WTiB₂ (Amm2, orthorhombic), (1 1 0) face, slab thickness = 6.6 Å
functional: PBEsol
density of states within about 0.2 eV of the Fermi energy: 0.437 states/eV per atom

Ag2ClF2 (Fddd), (001) surface, 7.1 Å film
functional: MS-PBEl
density of states within about 0.2 eV of the Fermi energy: 0.387 states/eV per atom